Ag2PS3 (space group P21/c); r2SCAN; nearest-neighbour bond length d(P–S): 2.02 angstrom; nearest-neighbour bond length d(Ag–S): 2.48 angstrom
C<sub>14</sub>H<sub>16</sub>N<sub>2</sub>O<sub>6</sub>Zn (space group P2<sub>1</sub>/c); r²SCAN+rVV10; nearest-neighbour bond length d(H–O): 0.98 angstrom; nearest-neighbour bond length d(H–C): 1.08 angstrom; nearest-neighbour bond length d(C–O): 1.26 angstrom; nearest-neighbour bond length d(N–C): 1.33 angstrom; minimum C–C interatomic distance: 1.38 angstrom; nearest-neighbour bond length d(Zn–O): 2.10 angstrom
Y2ScSn2 (space group P4/mbm); r2SCAN; minimum Sn–Sn interatomic distance: 2.95 angstrom; nearest-neighbour bond length d(Sc–Sn): 3.02 angstrom; nearest-neighbour bond length d(Y–Sn): 3.09 angstrom
CsUTe<sub>2</sub>F (space group P2<sub>1</sub>/m); r²SCAN+rVV10; nearest-neighbour bond length d(U–F): 2.09 angstrom; nearest-neighbour bond length d(Cs–F): 2.92 angstrom; nearest-neighbour bond length d(U–Te): 3.04 angstrom
Sr3Ag3In8 (space group Immm); r2SCAN; nearest-neighbour bond length d(Ag–In): 2.92 angstrom; nearest-neighbour bond length d(Sr–Ag): 3.38 angstrom; nearest-neighbour bond length d(Sr–In): 3.46 angstrom
AuF (gold(I) fluoride) (space group I4<sub>1</sub>/amd); r2SCAN; nearest-neighbour bond length d(Au–F): 2.07 angstrom
Ni6RhGe (space group C2/m); r2SCAN; nearest-neighbour bond length d(Ni–Ge): 2.48 angstrom; minimum Ni–Ni interatomic distance: 2.48 angstrom; nearest-neighbour bond length d(Ni–Rh): 2.52 angstrom
Ra<sub>3</sub>Al<sub>2</sub>Ge<sub>2</sub> (space group Immm); r2SCAN; minimum Al–Al interatomic distance: 2.61 angstrom; nearest-neighbour bond length d(Al–Ge): 2.61 angstrom; nearest-neighbour bond length d(Ra–Ge): 3.62 angstrom; nearest-neighbour bond length d(Ra–Al): 3.63 angstrom